Task: estimate the r2SCAN result for L12 FeNi3 (-2% uniaxial strain along [110]).
Answer: lowest ω_opt(Γ) (< 0 if imaginary) 213.3 cm-1

Q: What does r2SCAN give for tetragonal Mg4O5Ta in I4/m, tetragonal?
A: The lowest ω_opt(Γ) (< 0 if imaginary) is 162.9 cm-1.

Q: What does LDA give for RbVCl3 in P63/mmc (remark: not the ground state)?
A: The lowest ω_opt(Γ) (< 0 if imaginary) is 52.43 cm-1.

Task: estimate the vdW-DF2 result for monoclinic Sn2Te6Ti in C2/m, monoclinic.
Answer: lowest ω_opt(Γ) (< 0 if imaginary) 23.71 cm-1

Q: What does HSE06 give for tetragonal MgS2Zn in I-42d, tetragonal?
A: The lowest ω_opt(Γ) (< 0 if imaginary) is 103.4 cm-1.

Task: estimate the MACE-MPA-0 (machine-learned potential) result for orthorhombic BiPtTe in Pmn21, orthorhombic (on the lattice of PtSbTe).
Answer: lowest ω_opt(Γ) (< 0 if imaginary) 41.28 cm-1

Task: estimate the LDA result for Fe2InGe in Fm-3m (remark: not the ground state; doubtful).
Answer: lowest ω_opt(Γ) (< 0 if imaginary) 159.9 cm-1

Task: estimate the SG4 result for CdMg3S4 in Pmm2.
Answer: lowest ω_opt(Γ) (< 0 if imaginary) 55.92 cm-1, mean electronic dielectric constant ε_∞ 4.560 and n_∞ (orientational average) 2.135